DFT results

[r2SCAN+rVV10] CH₂-bridged OSG (SiCOH) with CH₂ at 25% of the bridging sites (modeled as Si₃₂C₁₆O₄₈H₃₂), one NH3 molecule, at one cell's bottleneck, in a ring of 9 Si, 3 C and 6 O atoms, centred 2.07 Å from the nearest atom of the undisturbed glass, closest contact H to O 1.94 Å, at the transition state (remark: the glass is a bond-switching model): ω_harm of the guest (highest mode, fixed host) = 3590 cm^-1, harmonic wavenumber ν̃ of the 2nd highest guest mode in a rigid glass matrix = 3590 cm^-1, guest harm. vib. freq. (3rd highest, glass fixed) = 3470 cm^-1, 4th highest guest harmonic frequency in the frozen-host approximation = 1650 cm^-1, 5th highest guest harmonic frequency in the frozen-host approximation = 1650 cm^-1, 6th highest guest harmonic frequency in the frozen-host approximation = 1110 cm^-1